DFT results

Crystal, Symmetry, Functional, Largest atomic spin magnetic moment [μ_B]
CeOCl, P4/nmm, PBE, 0.977
CrTa2N3, P-6, HSE06, 2.170